Q: What does LAK on r2SCAN geometries give for an O atom (bonded to 3 In and 1 Zn; 3.14 Å from the defect) at an O vacancy (charge +2; the missing O was bonded to 2 In and 1 Ga; nearest metals Ga at 1.8 Å, In at 2.0 Å, In at 2.5 Å, In at 3.4 Å and Zn at 3.5 Å) in amorphous In-Ga-Zn oxide (In:Ga:Zn = 3:1:1) (remark: such values missed their lab check; a learned potential made the glass; includes a lasting rearrangement of the glass; the sign means little, as η is near 1)?
A: The ¹⁷O quadrupole coupling C_Q (eQV_zz/h) is 2.75 MHz.